DFT results

zircon-type CaCrO4 by r2SCAN meta-GGA → phonon MFP at 50% of cumulative κL at 300 K from the Boltzmann transport equation with r2SCAN 19.7 nm, four-phonon (4ph) share of scattering among the phonons responsible for heat transport at 300 K from the Peierls–Boltzmann equation in r2SCAN 16.4 %
Tm2GeTe (R-3m) by r2SCAN+rVV10 → phonon MFP at 50% of cumulative κL at 300 K from the Boltzmann transport equation with r2SCAN 44.4 nm, four-phonon (4ph) share of scattering among the phonons responsible for heat transport at 300 K from the Peierls–Boltzmann equation in r2SCAN 11.0 %
Li2MnV(PO4)2 (P2_1/m) by r2SCAN meta-GGA → phonon MFP at 50% of cumulative κL at 300 K from the Boltzmann transport equation with r2SCAN 13.4 nm, four-phonon (4ph) share of scattering among the phonons responsible for heat transport at 300 K from the Peierls–Boltzmann equation in r2SCAN 14.1 %
Mg2TiO2(BO3) (Pbam) by r2SCAN meta-GGA → phonon MFP at 50% of cumulative κL at 300 K from the Boltzmann transport equation with r2SCAN 21.4 nm, four-phonon (4ph) share of scattering among the phonons responsible for heat transport at 300 K from the Peierls–Boltzmann equation in r2SCAN 9.5 %
Bi2OSe2 (P4/nmm) by r2SCAN+rVV10 → phonon MFP at 50% of cumulative κL at 300 K from the Boltzmann transport equation with r2SCAN 5.3 nm, directionally averaged lattice thermal conductivity κl at 300 K for a monoisotopic composition (Peierls–Boltzmann equation, r2SCAN) 1.85 W/(m·K), four-phonon (4ph) share of scattering among the phonons responsible for heat transport at 300 K from the Peierls–Boltzmann equation in r2SCAN 15.0 %, LTC in the direction of easiest heat flow at 300 K from the phonon Boltzmann equation at the r2SCAN level 2.56 W/(m·K)
Y5CuTe4 (I4/m) by r2SCAN+rVV10 → phonon MFP at 50% of cumulative κL at 300 K from the Boltzmann transport equation with r2SCAN 28.1 nm, four-phonon (4ph) share of scattering among the phonons responsible for heat transport at 300 K from the Peierls–Boltzmann equation in r2SCAN 13.0 %
CrSiSe3 (R-3) by r2SCAN+rVV10 → phonon MFP at 50% of cumulative κL at 300 K from the Boltzmann transport equation with r2SCAN 124.9 nm, four-phonon (4ph) share of scattering among the phonons responsible for heat transport at 300 K from the Peierls–Boltzmann equation in r2SCAN 4.0 %
LuWN2 (Pnma) by r2SCAN+rVV10 → phonon MFP at 50% of cumulative κL at 300 K from the Boltzmann transport equation with r2SCAN 69.9 nm, four-phonon (4ph) share of scattering among the phonons responsible for heat transport at 300 K from the Peierls–Boltzmann equation in r2SCAN 3.4 %
Gd5Ru2O12 (C2/m) by r2SCAN meta-GGA → phonon MFP at 50% of cumulative κL at 300 K from the Boltzmann transport equation with r2SCAN 74.4 nm, four-phonon (4ph) share of scattering among the phonons responsible for heat transport at 300 K from the Peierls–Boltzmann equation in r2SCAN 3.2 %
La2GeP (Cmcm) by r2SCAN meta-GGA → phonon MFP at 50% of cumulative κL at 300 K from the Boltzmann transport equation with r2SCAN 34.0 nm, four-phonon (4ph) share of scattering among the phonons responsible for heat transport at 300 K from the Peierls–Boltzmann equation in r2SCAN 11.1 %
Cd2Sn2Sb3P (C2) by r2SCAN+rVV10 → phonon MFP at 50% of cumulative κL at 300 K from the Boltzmann transport equation with r2SCAN 160.5 nm, four-phonon (4ph) share of scattering among the phonons responsible for heat transport at 300 K from the Peierls–Boltzmann equation in r2SCAN 15.8 %
defect chalcopyrite CoGa2S4 by r2SCAN meta-GGA → phonon MFP at 50% of cumulative κL at 300 K from the Boltzmann transport equation with r2SCAN 156.4 nm, four-phonon (4ph) share of scattering among the phonons responsible for heat transport at 300 K from the Peierls–Boltzmann equation in r2SCAN 6.0 %